LAK run on Nb4CoPtAl6 (space group P-3m1), -2.4% biaxial strain in the (0001) plane finished: density of states within about 0.4 eV of the Fermi level = 0.523 states/eV per atom
DFT (PBEsol) run on Cu3TeSe3Br (space group R3m) finished: elastic constant C33 = 93.71 GPa, elastic constant C44 = 4.87 GPa, Poisson's ratio (Hill average) = 0.389, longitudinal speed of sound in a polycrystal = 3.373 km/s, transverse speed of sound in a polycrystal = 1.439 km/s, elastic Debye temperature = 170.8 K
r²SCAN+D3(BJ) run on 1T''-VTe2 (space group C2/m), -1% biaxial strain in the (010) plane finished: longest distance from V to its first shell of neighbours = 2.768 Å, strain normal to the (010) plane = 0.472 %
DFT (PBEsol) run on CuHfF6 (space group R-3) finished: lattice constant a = 5.419 Å, lattice constant c = 13.84 Å, density = 5.038 g/cm³, mean distance to the nearest neighbour = 1.991 Å